Simulation summary

formula, symmetry, system, theory, remark, ¹⁴N NQCC [MHz], Voronoi atomic spin population ρ [electrons]
wurtzite AlN, -, "Ti(Al)-Si(Al) complex, charge +1, spin 1/2, about C1 symmetry, nucleus: N with 3 Al at 1.87 to 1.88 Å and 1 Ti at 2.06 Å, 2.06 Å from the atom with the most spin", r2SCAN on HSE06 geometries, -, 0.40, 0.029
wurtzite GaN, -, "F(i)-Ca(Ga) complex, charge -1, spin 1/2, about C1 symmetry, nucleus: N with 3 Ga at 1.89 to 2.04 Å and 1 Ca at 2.40 Å, with the most spin", r2SCAN on HSE06 geometries, -, 3.88, 0.745
low quartz (SiO2), -, "Li(i)-N(O) complex, charge +1, spin 1/2, about C1 symmetry, nucleus: N with 2 Si at 1.72 to 1.73 Å and 1 Li at 2.00 Å, part of the defect and with the most spin", r2SCAN on HSE06 geometries, -, 5.65, 0.854
diamond cubic Si, Fd-3m, "N on Si's site next to Se on Si's site, charge 0, spin 1/2, about C3v symmetry, nucleus: N with 3 Si at 1.83 Å, part of the defect, 4.56 Å from the atom with the most spin", r2SCAN on HSE06 geometries, the cell is far too small for this state; sensitive to the k-mesh, -3.35, 0.017
h-BN, -, "V(B)-N(B) complex, at the measured lattice, charge 0, spin 1/2, about Cs symmetry, nucleus: N with 2 B at 1.39 Å, with the most spin", r2SCAN on HSE06 geometries, -, 1.14, 0.494